GeTe3I2 [P-3m1] / r2SCAN+D4 / V/N 35.6 Å^3/atom
KLuCdPo3 [Cmcm] / r2SCAN+rVV10 / V/N 35.0 Å^3/atom
Pt3Sn2Se6 [P3m1] / r2SCAN / ion-clamped dielectric constant (r²SCAN) 13.26
ThFeP2 (thorium iron phosphide) [P4/nmm] / r2SCAN / V/N 18.1 Å^3/atom
BaIn2Ga2 intermetallic [I4/mmm] / anisotropic Eliashberg theory in PBEsol / T_c obtained by solving the anisotropic Eliashberg equations 0.0 K
TeSe2 [C2] / optB86b-vdW / V/N 27.4 Å^3/atom
RbSrVO4 (rubidium strontium vanadium oxide) [Cmcm] / r2SCAN (remark: without LO-TO splitting) / top zone-centre optical mode 885 cm^-1
Sr3PdGa5 intermetallic [P-62m], wavelength: 633, thickness: 10 / PBEsol, for the best-conducting or the mean polarisation / energy of the first plasmon for the polarisation of highest conductivity or averaged over polarisations 11.67 eV